| Crystal | System | Method | Remark | Result |
|---|---|---|---|---|
| the (201)[010] symmetric tilt grain boundary in θ-CuAl2 | - | RPBE | not checked against measurements | ideal work of separation 1.94 J/m2 |
| Σ17 (334)/[1-10] symmetrical tilt boundary in FCC Cu | - | DFT (r2SCAN) | not checked against measurements; a lower structure may exist; may depend on the cell's size | ideal work of separation 2.83 J/m2 |
| Σ13 (31-40)[0001] symmetric tilt grain boundary in hcp Zr | - | DFT (r2SCAN) | not checked against measurements; r2SCAN puts another bulk phase lower; the work of separation may be too high; may not be converged; may depend on the cell's size; the boundary is a wide layer | ideal work of separation 3.26 J/m2 |
| hcp Ru(0001) / 7.2 N atoms per nm² / CsCl-type RuAl(110) junction | layers bottom-up, 15:8 surface cells, max. strain 2%, close-packed directions parallel | RPBE | the same calculation in r2SCAN missed its lab check; an idealized interface; a lower structure may exist | interface-stack work of separation, weakest plane 2.39 J/m2 |